DFT results

According to r²SCAN+rVV10, Sr8LuMn15Sb16 in #8 has an incompressibility of 46 GPa.